| Crystal | Symmetry | Theory | Remark | Enthalpy of formation [eV/atom] | measured |
|---|---|---|---|---|---|
| tetragonal ordered Ba0.5Ca0.5Eu2 | #123 | PBEsol | - | 0.02 | - |
| Ru4Al3Ge | Pmmm | LAK | - | -0.65 | - |
| monoclinic Ga2SeTeS | #9 | PBEsol | - | -0.48 | - |
| cubic Ru2Ti | #227 | WC | - | -0.14 | - |
| CsCaLaI6 | P312 | HSE06 | doubtful: it includes the strain energy of another functional's geometry | -1.84 | - |
| cubic TaRb2Cl6 | #225 | PBEsol | - | -1.69 | TaRb2Cl6 (phase not stated): formation enthalpy = -1669 kJ/mol (single crystal, 298 K) |
| orthorhombic ZnHgMg2Te2S2 | #42 | r2SCAN+rVV10 | doubtful: it includes the strain energy of another functional's geometry | -0.87 | - |
| ScBiS3 | R3c | BLYP | - | -1.26 | - |
| rhombohedral Al5Ti | #167 | LDA | - | -0.22 | - |
| Pb2CdSnS4 | R-3m | PBEsol | - | -0.53 | - |
| tetragonal NiNb2Si2 | #127 | PBEsol | - | -0.61 | - |
| Ta2ZnC | R-3m | r²SCAN | - | -0.44 | - |
| orthorhombic AlIn2BSb4 | #38 | PET-OMAD-S (machine-learned potential) | - | 0.17 | - |
| vacancy-ordered double perovskite Rb2SeBr6 | #225 | PET-MAD-S 1.6 (machine-learned potential) | - | -1.18 | - |
| Bi2S3 | C2/m | SCAN | doubtful: it includes the strain energy of another functional's geometry | -0.30 | Bi2S3 (Pnma): formation enthalpy = -34.2 kcal/mol (298 K) |
| rhombohedral InAuAg3La | #160 | PBEsol | - | -0.36 | - |
| CuInSb | P3m1 | WC | doubtful: it includes the strain energy of another functional's geometry | 0.10 | - |
| tetragonal Au4Cr | #87 | PBEsol | not the ground state | 0.06 | - |
| SrAuAg | P-6m2 | PET-OMat-S (machine-learned potential) | - | -0.55 | - |
| rhombohedral ordered Cd0.6Mg0.4Te | #160 | optB88-vdW | doubtful: it includes the strain energy of another functional's geometry | -0.62 | - |
| Sr2MgTeO6 | C2/m | PBEsol | - | -2.44 | - |
| orthorhombic AlGaZn2Ca | #44 | PBEsol | - | -0.34 | - |
| rhombohedral AuBaGe2 | #166 | HSE06 | doubtful: it includes the strain energy of another functional's geometry | -0.45 | - |
| tetragonal NbLuSi | #129 | LDA | - | -0.66 | - |